- ZnNbF6 in P312, (11-20) face, 10.0 Å thick film: r²SCAN E_surf 0.83 J m-2